Computed values

## the gas-phase reaction MoCp2H2 → MoCp2 + H2
ωB97M-V//PBE0-D3(BJ) results
remark: not checked against measurements
ΔGr at 500 K and 1 bar: 34 kJ mol⁻¹
ΔGr at 700 K and 1 bar: 6 kJ mol⁻¹

## gas-phase reaction InMe3(NH3) → InMe3 + NH3
ωB97M-V//PBE0-D3(BJ) results
remark: this method missed its lab check
ΔGr at 500 K and 1 bar: -8 kJ mol⁻¹
ΔGr at 700 K and 1 bar: -35 kJ mol⁻¹